Calculated properties

monoclinic FeTa5 (C2/m); r²SCAN; single-crystal elastic constant C46: 1.8 GPa
orthorhombic Pd2IrY3 (Cmmm); r²SCAN; single-crystal elastic constant C11: 158 GPa; single-crystal elastic constant C12: 86.9 GPa; single-crystal elastic constant C13: 80.6 GPa; single-crystal elastic constant C22: 159 GPa; single-crystal elastic constant C23: 80.3 GPa; single-crystal elastic constant C33: 160 GPa
cubic AlMgY2 (Fm-3m); r²SCAN; single-crystal elastic constant C11: 82.7 GPa; single-crystal elastic constant C12: 43.9 GPa; single-crystal elastic constant C44: 63.5 GPa
monoclinic Fe2Zr2Si2C (C2/m); r²SCAN; single-crystal elastic constant C46: -3.6 GPa
C6H15BrN2O4 (P21); r²SCAN+rVV10; single-crystal elastic constant C44: 10.0 GPa; single-crystal elastic constant C55: 2.7 GPa; single-crystal elastic constant C66: 2.8 GPa; single-crystal elastic constant C15: 2.3 GPa; single-crystal elastic constant C25: 0.8 GPa; single-crystal elastic constant C35: 1.4 GPa
orthorhombic Zr3CN2 (Immm); r²SCAN; single-crystal elastic constant C44: 156 GPa; single-crystal elastic constant C55: 197 GPa; single-crystal elastic constant C66: 159 GPa
monoclinic SnPdCa2O6 (P21/c); r²SCAN; single-crystal elastic constant C46: -2.3 GPa
monoclinic C10H8CdCl2N2 (C2/c); r²SCAN+rVV10; single-crystal elastic constant C46: -0.2 GPa